{"compound": "gas-phase dissociative electron attachment e⁻ + GeCp(OH) → Ge(OH)⁻ + Cp", "method": "B2GP-PLYP-D3(BJ)//ωB97X-D3(BJ)", "remark": "not checked against measurements", "thermochemical threshold E_th(0 K) [eV]": 2.38}
{"compound": "3C-SiC (space group F-43m) with 0.926% of the C atoms replaced by Sb (4.5×10²⁰ cm⁻³)", "system": "periodic neutral impurities, r2SCAN lattice of the undoped host, spin-orbit coupling neglected", "method": "r²SCAN", "remark": "not checked against measurements", "VBM shift upon doping, with host-core alignment [eV]": 0.148, "spectral weight retained by the valence band edge [%]": 55, "Sb share of the VB edge [%]": 17, "shift of the conduction band minimum on doping, referenced to the host atomic cores [eV]": -0.046, "spectral weight retained by the conduction band edge [%]": 98, "proportion of the CBM wavefunction residing on Sb [%]": 1.7}
{"compound": "L12 TaIr₃", "method": "GGA-PBEsol", "remark": "not checked against measurements", "S_F, summed over both spins [Å⁻²]": 23.7, "⟨v_F⟩ [×10⁵ m/s]": 7.71, "density of states at the Fermi level [states/(eV atom)]": 0.311}
{"compound": "the reaction AlH(Me-amd)* → Al(Me-amd)* + H* on Co(0001)", "system": "Me-amd: N,N'-dimethylacetamidinate", "method": "rev-vdW-DF2", "remark": "this method puts whole depositions too far uphill", "energy change of the surface reaction, each species adsorbed on its own [eV]": -0.12}